Calculated properties

CaCuO2 (Cmmm), +1.5% uniaxial strain along [001] by SevenNet-l3i5 (machine-learned potential) => E(ε) − E(0) 1.422 meV/atom, σ_uniaxial (tensile > 0) 2.488 GPa
Sn2Ge3SSe4 (R3m), +1.2% biaxial strain in the (10-10) plane by PBEsol => E(ε) − E(0) 1.546 meV/atom, average in-plane normal stress (+ tensile, − compressive) 0.937 GPa
Ni₂AgCu₅ (Pmm2), under uniaxial strain of -3% in the [100] direction by PET-OMat-S (machine-learned potential) => E(ε) − E(0) 4.672 meV/atom, σ_uniaxial (tensile > 0) -4.394 GPa
SiSn (P3̄m1), under uniaxial strain of -2% in the [112̄0] direction by SG4 => E(ε) − E(0) 3.513 meV/atom, σ_uniaxial (tensile > 0) -2.119 GPa
NiSi₂ (Fm3̄m), (001) biaxial strain, ε∥ = +1.5%, ε⊥ = 0 by SevenNet-l3i5 (machine-learned potential) => E(ε) − E(0) 5.498 meV/atom, average in-plane normal stress (+ tensile, − compressive) 4.168 GPa
VNi₇ (Fm3̄m), under biaxial strain of +3% in the (001) plane by LDA (remark: doubtful) => E(ε) − E(0) 14.14 meV/atom, average in-plane normal stress (+ tensile, − compressive) 6.817 GPa
KCdCrBr6 (P312), +0.5% biaxial strain in the (0001) plane by SevenNet-l3i5 (machine-learned potential) => E(ε) − E(0) 0.192 meV/atom, average in-plane normal stress (+ tensile, − compressive) 0.179 GPa
In4GaSb5 (I-4), +6.75% shear strain between [001] and [100] by r2SCAN => E(ε) − E(0) 14.73 meV/atom, shearing stress 2.090 GPa
CsCl-type IrAl, under biaxial strain of -0.75% in the (111) plane by PET-OMat-S (machine-learned potential) => E(ε) − E(0) 2.143 meV/atom, average in-plane normal stress (+ tensile, − compressive) -3.381 GPa
TiCo₄Pt (F4̄3m), under biaxial strain of -1.5% in the (111) plane by EAM (force field) => E(ε) − E(0) 6.252 meV/atom, average in-plane normal stress (+ tensile, − compressive) -5.442 GPa
Pt₃S₂Te₂Se₂, nanosheet, +1% equibiaxial in-plane strain by PBEsol => E(ε) − E(0) 1.974 meV/atom, mean in-plane 2D stress (positive = tensile) 0.907 N/m
CsCuBr3 (I4/mmm), +2.4% uniaxial strain along [001] by r2SCAN => E(ε) − E(0) 1.196 meV/atom, σ_uniaxial (tensile > 0) 0.542 GPa